First-principles data

compound  symmetry  case  theory  remark  result  lab value
LaLuAl2O6  P4/mmm  -  PBE  -  mean atomic volume 10.5 Å3/atom  -
B3 AlSb  -  -  PBE  -  isotropic shear modulus μ (Hill approximation) 29.95 GPa; Young's modulus (Voigt–Reuss–Hill average) 74.55 GPa; C11 77.21 GPa; C12 34.43 GPa; C44 37.52 GPa  shear modulus 33 GPa (polycrystal, 298 K), Young's modulus 83 GPa (polycrystal, 298 K), C11 87.69 GPa (zinc blende, 300 K), C12 44.3 GPa (300 K), C44 41.5 GPa (300 K)
Ga2AsCl  Pmn21  -2% biaxial strain in the (001) plane  PET-MAD-S 1.6 (machine-learned potential)  without LO-TO splitting  ω$_{max}$(Γ) 301 cm⁻¹  -
hexagonal Na$_3$Sb  -  -  SevenNet-l3i5 (machine-learned potential)  -  minimum optical phonon frequency ω$_{min}$ at the Γ point (imaginary modes negative) 39.61 cm⁻¹  -
In$_5$NP$_2$As$_2$  #160  -  CHGNet 0.3.0 (machine-learned potential)  -  mean atomic volume 25.1 Å3/atom  -
ordered Mg$_{0.5}$Zn$_{0.5}$O  #115  shear strain of +1.8% between the [100] and [001] directions  LDA  -  energy relative to the unstrained structure 0.848 meV per atom; σ$_{shear}$ 1.321 GPa  -
RuCo$_3$Si$_4$  #146  (0001) plane strained biaxially by +1%  MACE-MPA-0 (machine-learned potential)  -  energy relative to the unstrained structure 2.816 meV per atom; direction-averaged in-plane stress σ$_{ip}$ (positive for tension) 3.884 GPa  -
MgCl$_2$  #115  -  PBE+D3(BJ)  -  bulk modulus 15 GPa  -